Computed values

1. Na2LiPO4 in I-42m: AM05 calculated smallest direct gap 4.791 eV
2. delafossite YCuO2 in R-3m, -1% (11-20) biaxial strain: r2SCAN calculated smallest direct gap 2.928 eV
3. ordered Ga0.5Al0.5N in R-3m: HSE06 calculated smallest direct gap 3.975 eV
4. CuAsO4 in I-4: HSE06 calculated smallest direct gap 2.500 eV